Simulation summary

We ran r2SCAN meta-GGA on a (010) slab of ScIn4N5 (Cm) (film 7.0 angstroms in thickness) and found that its electron affinity (EA) is 3.94 eV. We ran B3PW91 on a Zn(Cd) center (site 1 of 4) in Cd4Hg4S5Te3 (Pm) (on 1 of 8 sublattice sites) and found that its calculated energy gap between occupied and unoccupied states is 0.000 eV.